{"formula": "F-terminated Si(100)-(2×1), one F per dimer atom", "case": "etch step (*Ge)(*Si)SiF2 + F2(g) → (*Si)SiF3 + *GeF (F2 breaking the Si-Ge back bond; once the site has reacted with 1 F2; Ge in place of one of the site's Si neighbours), 1.18 nm² surface cell", "xc": "r2SCAN+rVV10", "zero-point energy change upon adsorption prior to reaction [eV]": 0.02}
{"formula": "wurtzite Al₀.₆₇Sc₀.₃₃N:Zn (18.8% of cation sites) with compensating N vacancies (6.25% of N sites)", "case": "cell and ions relaxed to zero stress, one Al₂₃Sc₁₆Zn₉N₄₅ SQS cell, single ferroelectric domain", "xc": "DFT (LDA)", "remark": "not checked against measurements", "piezoelectric tensor component e33 [C m⁻²]": 2.58, "piezoelectric tensor component e31 [C m⁻²]": -0.58, "piezoelectric tensor component e15 [C m⁻²]": -0.17, "effective e31 of a clamped film [C m⁻²]": -2.64}
{"formula": "TaN", "sg": "P-6m2", "case": "free-standing 0.44 nm diameter [0001] nanowire, 4 atoms per repeat, as Ta2N2, 300 K, current along the wire", "xc": "DFT (r2SCAN)", "remark": "not checked against measurements; magnetic here, unlike the bulk, perhaps spuriously", "Sharvin conductance [G₀]": 1.55, "area-normalized ballistic conductance [×10¹⁵ S/m²]": 0.806, "specific ballistic conductance (G/A) divided by its bulk value": 34.1, "conductivity normalised by its bulk value at the same constant τ": 42.6, "majority-spin fraction of the ballistic conductance [%]": 68}
{"formula": "low-density a-InGaZnO₄ (ρ = 4.75 g/cm³)", "case": "O atom (bonded to 1 Ga and 2 Zn at 1.80 to 2.11 Å), defect-free, melt-quenched sample 8", "xc": "r2SCAN with semicore states", "remark": "such values missed their lab check; a learned potential made the glass", "C_Q (e²qQ/h) of ¹⁷O [MHz]": 4.60}
{"formula": "H-covered Si(001)-2×1, with its top two layers of Ge", "case": "reaction H* + H* → H2(g) (recombinative desorption; both atoms leave one Ge atom) with both atoms from the first of two neighbouring top atoms that aren't dimerised (GeH-H and GeH-H), 2.36 nm² surface cell", "xc": "rev-vdW-DF2//r2SCAN+rVV10", "remark": "not checked against measurements; includes a rearrangement after desorption", "energy cost of desorbing the gaseous product from the surface [eV]": -0.26}
{"formula": "Nb₅Ga₃", "sg": "No. 140", "case": "r2SCAN-relaxed structure", "xc": "r2SCAN + SOC", "average Fermi velocity [×10⁵ m/s]": 3.38}
{"formula": "Me2O adsorbed on bare Cu(111)", "case": "intact molecule, surface coverage 1.14 nm^-2", "xc": "r2SCAN+rVV10", "net Bader charge of the adsorbate [e]": -0.01, "Φ(with adsorbate) − Φ(without adsorbate) [eV]": -1.01}
{"formula": "amorphous Ga-Zn-O with Ga:Zn = 5:1", "case": "O atom (bonded to 3 Ga; 3.82 Å from the defect) at interstitial H (charge -1; as H on metal; nearest metals Ga at 1.5 Å, Ga at 1.8 Å, Ga at 3.0 Å, Ga at 3.1 Å and Ga at 3.2 Å)", "xc": "HSE06 on r2SCAN geometries", "remark": "such values missed their lab check; a learned potential made the glass; usually not the lowest form at this charge", "C_Q (e²qQ/h) of ¹⁷O [MHz]": 4.58}